SmZnPO (R-3m) / r²SCAN / r2SCAN-BTE phonon thermal conductivity at room temperature, maximised over all directions 10.77 W/mK